Calculated properties

crystal; symmetry; system; theory; remark; result
BiTeI (bismuth telluroiodide); -; two-dimensional (2D) nanosheet, in-plane strain: +2%, biaxial; DFT (r2SCAN); doubtful; E_vac − E_CBM 4.66 eV
CuPt-ordered InAs₀.₅Sb₀.₅; -; (10-10) plane strained biaxially by +1%, remaining dimensions unchanged; CHGNet 0.3.0 (machine-learned potential); -; "E_strain 1.491 meV atom⁻¹; average in-plane stress (tensile positive) 0.694 GPa"
Mo2 N3 V1; P-3m1, #164; at 1.5 GPa; RPBE; -; near-Fermi-level density of states (DOS, window half-width ≈ 0.2 eV) 0.743 states/eV per atom
Ba2 La1 Nb1 O6; C2/m, #12; (100) plane strained biaxially by +2%, remaining dimensions unchanged; DFT-PBEsol; -; theoretical energy band gap 2.89 eV
As1 Au1 Mn1; P4/nmm, #129; -; PET-OMat-S (machine-learned potential); not the ground state; "elastic modulus C11 101.9 GPa; elastic modulus C12 145.1 GPa; elastic modulus C13 58.55 GPa; elastic modulus C33 120.1 GPa; elastic modulus C44 3.05 GPa"
ordered W₀.₅Mo₀.₅Se₂; -; two-dimensional (2D) nanosheet; hybrid DFT (HSE06); -; theoretical energy band gap 2.12 eV
AlB4N5; Cm; -; DFT (LDA); -; theoretical energy band gap 1.68 eV
Ti2InN; P63/mmc; -1.5% uniaxial strain along [0001]; DFT (r2SCAN); -; volume 14.2 A^3/atom